DFT results

Nd₃ReO₇ [Cmcm]
functional: r2SCAN meta-GGA
remark: has imaginary modes
wavenumber of the most imaginary phonon mode: -75 cm⁻¹
maximum phonon frequency: 771 cm⁻¹

alpha-PbSnF₄ [P4/nmm]
functional: r²SCAN+rVV10
remark: has imaginary modes
wavenumber of the most imaginary phonon mode: -42 cm⁻¹
maximum phonon frequency: 462 cm⁻¹
maximum longitudinal phonon frequency at the Gamma point: 446 cm⁻¹